{"compound": "Li2PdF3Cl", "space_group": "Amm2", "method": "HISS", "remark": "doubtful", "harmonic mean of the directional hole effective masses [m_0]": 0.941}
{"compound": "silver rhodium lead sulfide AgRhPbS4", "space_group": "Imma", "method": "TASK", "harmonic mean of the directional hole effective masses [m_0]": 0.785}